First-principles data

When a 5-layer stack of BN in Ab Ca Ac Ca Ac stacking (sites labeled bottom to top, uppercase for anions and lowercase for cations) is calculated with DFT-LDA (remark: not checked against measurements), the unit-cell parameter frozen at the single-layer value is 2.489 Å, the change in electrostatic potential from the bottom vacuum to the top vacuum is -151.0 mV and the vertical 2D polarization (up is positive) is -1.337 pC/m.

When a vertical stack of 4 MoS2 monolayers arranged as AbA CaC AbA BaB (sites labeled bottom to top, uppercase for anions and lowercase for cations) is calculated with r2SCAN+rVV10, the unit-cell parameter frozen at the single-layer value is 3.171 Å.

We ran optB86b-vdW on a 5-layer stack of WSe2 in AbA CaC AbA BcB CbC stacking (sites labeled bottom to top, uppercase for anions and lowercase for cations) (remark: not checked against measurements) and found that its unit-cell parameter frozen at the single-layer value is 3.297 Å, its Eb per interface is 24.98 meV/Å², its change in electrostatic potential from the bottom vacuum to the top vacuum is -51.0 mV and its vertical 2D polarization (up is positive) is -0.452 pC/m.